First-principles data

crystal  space group  system  theory  remark  result
Al7Pt3  Im-3m  -  DFT-LDA  -  volume 16 Å³/atom
Nd2O5SeTi2  P4/mmm  -  SevenNet-l3i5 (machine-learned potential)  -  volume 15 Å³/atom
MoSSe  -  2D sheet  MACE-MPA-0 (machine-learned potential)  -  mean in-plane Young's modulus of the sheet 130.8 N/m
Re3O4  R-3m  at 9 GPa  DFT (PBEsol)  -  density of states within about 0.4 eV of the Fermi level 0.438 states/eV per atom
AlNb  R-3m  -  DFT (PBE)  -  volume 17 Å³/atom
Cr4LaSi2  Pnnm  -  DFT (PBE)  -  volume 16 Å³/atom
Se  P3121  -  DFT (PBE)  -  electron effective mass 0.09 m_e
Mn2Sb  P4/nmm  +4.5% shear strain between [001] and [110]  SevenNet-l3i5 (machine-learned potential)  not the ground state  energy relative to the unstrained cell 3.988 meV/atom; shear stress 1.618 GPa
Al3BN6Y2  P3m1  -  DFT (PBE)  -  hole mass (harmonic mean over directions) 1.103 m_e
As4LaSr2Ta  C2/m  -  r2SCAN meta-GGA  -  density of states within about 0.2 eV of the Fermi level 0.151 states/eV per atom
B4Fe7Pd  Amm2  P = 2.5 GPa  optB86b-vdW  -  density of states within about 0.4 eV of the Fermi level 0.764 states/eV per atom; spin polarisation near the Fermi level -22.21 %; largest spin moment on one atom 2.113 μB
C7Si4Sn5  P3m1  -  DFT (PBE)  -  density of states within about 0.4 eV of the Fermi level 0.272 states/eV per atom